With HSE06, we obtain for boron substituting for fluorine in CaF₂ in No. 225 (remark: this charge state isn't settled) a distance between B and its nearest neighbor F in the 0 charge state of 1.57 angstrom, an off-centre displacement of the B atom at charge 0 of 0.59 angstrom, a distance between B and its nearest neighbor Ca in the -2 charge state of 2.33 angstrom, an off-centre displacement of the B atom at charge -2 of 0.46 angstrom, a distance between B and its nearest neighbor Ca in the -4 charge state of 2.37 angstrom and an off-centre displacement of the B atom at charge -4 of 0.95 angstrom.